Within r²SCAN+rVV10, a surface Rh atom (bonded to H and 9 Rh; level with the adsorbate-free surface's top heavy atom; one of 3 alike) beside the adsorbed product of the step H2O → OH* + H* (H2O dissociates at a bond to H) on bare Rh(111) (coverage 1.01 per nm²) (remark: the product may have lower forms) is found to have an internuclear distance of the rhodium-hydrogen bond of 1.85 Å, a smallest bond length d(Rh–Rh) of 2.63 Å and a Rh-Rh bond length (max) of 2.73 Å.